First-principles data

Ti2Ni2AlBi (I-42d), Ti vacancy | r2SCAN with HSE06 band edges (remark: further charges may be stable) | (0/-1) charge transition level above the VBM: 0.21 eV | (0/-1) charge transition level below the CBM: 0.45 eV | (-1/-2) charge transition level above the VBM: 0.51 eV | (-1/-2) charge transition level below the CBM: 0.15 eV | (-2/-3) charge transition level above the VBM: 0.55 eV | (-2/-3) charge transition level below the CBM: 0.11 eV